DFT results

## Si(110) with a monolayer of H (one on each outermost Si atom), etch step (*Si)(*SiH)2Si(OH) + H2O(g) → (*Si)(*SiH)Si(OH)2 + *SiH2 (H2O breaking the Si-Si chain bond), 1.25 nm² surface cell
HSE06-D3(BJ)//r²SCAN+rVV10 with a CCSD(T) cluster correction results
remark: not checked against measurements
adsorption energy before reaction (negative if bound): -0.31 eV
reaction energy (from the separated reactants to the product): 0.29 eV

## amorphous SiO2 with 4.1 × 10¹⁴ OH groups/cm², reaction O-H* + SiH2I2 → O-SiHI2* + H2 (first ligand exchange), 1.45 nm² supercell
RPBE//r²SCAN+rVV10 results
remark: not checked against measurements; one patch of a glass that a learned potential made
adsorption energy before reaction (negative if bound): 0.21 eV
reaction energy (from the separated reactants to the separated products): -0.42 eV
reaction energy (from the separated reactants to the separated products, at the best site found): -0.62 eV
reaction energy (from the separated reactants to the adsorbed products, before desorption): -0.43 eV
desorption energy of the gaseous product: 0.00 eV